Calculated properties

[r2SCAN+U] bixbyite-type Ni2O3: magnetization = 0.49 T, spin polarisation at the Fermi level = 100 %
[r2SCAN] Sn3VNb12 [Pmmm, #47]: magnetization = 0.007 T, spin polarisation at the Fermi level = -4 %